compound & space group & case & method & result \\
\hline
BiInO$_{2}$ & P6$_{3}$/mmc & - & PBEsol & mass per unit volume 8.87 g/cc; energy relative to competing phases 35 meV per atom; DOS at E$_{F}$ 0.15 per eV per atom \\
Y2MgCu2 & P4/mbm & (111) surface & r²SCAN & E$_{vac}$ − E$_{F}$ 3.3 eV \\